First-principles data

Hf1 S4 Sn1 (P-4m2)
functional: DFT (PBEsol)
remark: doubtful
electronic DOS in a window of about ±0.2 eV centered on the Fermi energy: 0.123 states/eV per atom

Ni2 Si1 Sn1 (Pmm2), same cell size and shape as Ni<sub>2</sub>GeSi
functional: r2SCAN meta-GGA
electronic DOS in a window of about ±0.2 eV centered on the Fermi energy: 0.263 states/eV per atom
mean Fermi speed: 6.705 10⁵ m/s

Cd2 S1 Se1 (P4/mmm), (001)-plane biaxial strain: +2%, cell clamped out of plane
functional: WC
remark: doubtful
electronic DOS in a window of about ±0.2 eV centered on the Fermi energy: 0.122 states/eV per atom

Ga1 S1 (P6<sub>3</sub>/mmc), initial structure: NiAs type
functional: r2SCAN+D3(BJ)
electronic DOS in a window of about ±0.2 eV centered on the Fermi energy: 0.266 states/eV per atom
mean Fermi speed: 8.768 10⁵ m/s
ΔE relative to P63/mmc: 333.6 meV/atom

Cu2AuSn (F-43m)
functional: DFT (PBE)
electronic DOS in a window of about ±0.2 eV centered on the Fermi energy: 0.247 states/eV per atom
mean Fermi speed: 10.27 10⁵ m/s

Ge1 Si1 Sn1 (C2/m)
functional: PBEsol+SOC
electronic DOS in a window of about ±0.2 eV centered on the Fermi energy: 0.091 states/eV per atom

Mn1 Si1 W2 (Fm-3m)
functional: DFT (PBE)
remark: not the ground state
electronic DOS in a window of about ±0.2 eV centered on the Fermi energy: 0.959 states/eV per atom
mean Fermi speed: 3.688 10⁵ m/s
near-E<sub>F</sub> spin polarization: 41.77 %
largest local spin magnetic moment μ<sub>spin</sub>: 1.741 μ_B

HfSiCSn (R3m)
functional: r2SCAN+rVV10
electronic DOS in a window of about ±0.2 eV centered on the Fermi energy: 0.512 states/eV per atom
mean Fermi speed: 3.648 10⁵ m/s